First-principles data

compound & symmetry & functional & result \\
\hline
monoclinic CeCl6K2 & C2/m, #12 & r²SCAN+rVV10 shifted to the HSE06 gap & refractive index at 589 nm for light polarized along b 1.81; refractive index at 589 nm for light polarized at 14° to a 1.82; refractive index at 589 nm at 49° to the c axis 1.82 \\
Rb$_3$Ti$_3$P$_7$S$_{25}$ & P6$_3$, #173 & r²SCAN+rVV10 shifted to the HSE06 gap & refractive index at 589 nm (E ⊥ c) 2.52; index of refraction for c-polarized light (589 nm) 2.48 \\
Cs$_3$HS$_2$O$_8$ & C2/m, #12 & r²SCAN shifted to the HSE06 gap & refractive index at 589 nm at 32° to the c axis 1.57; refractive index at 589 nm for light polarized along b 1.59; refractive index at 589 nm for light polarized at 11° to a 1.61 \\
olivine-type NaTbGeO$_4$ & - & r²SCAN shifted to the HSE06 gap & refractive index n along [100] at λ = 589 nm 1.76; refractive index at 589 nm for light polarized along b 1.73; index of refraction for c-polarized light (589 nm) 1.74 \\
C$_9$H$_7$AgBF$_4$N$_7$ & P2$_1$/m, #11 & r²SCAN+rVV10 shifted to the HSE06 gap & refractive index at 589 nm at 31° to the c axis 1.51; refractive index at 589 nm for light polarized at 28° to a 1.85; refractive index at 589 nm for light polarized along b 1.96 \\
PoO(SeO3) & Ima2 & r²SCAN shifted to the HSE06 gap & refractive index n along [100] at λ = 589 nm 2.29; refractive index at 589 nm for light polarized along b 2.15; index of refraction for c-polarized light (589 nm) 2.14 \\
KYCu$_2$O$_4$ & P4/mmm, #123 & r²SCAN shifted to the HSE06 gap & refractive index at 589 nm (E ⊥ c) 2.87; index of refraction for c-polarized light (589 nm) 1.90 \\
C$_6$H$_4$Ag$_2$N$_8$ & Pna2$_1$, #33 & r²SCAN+rVV10 shifted to the HSE06 gap & refractive index n along [100] at λ = 589 nm 2.20; refractive index at 589 nm for light polarized along b 1.72; index of refraction for c-polarized light (589 nm) 2.14 \\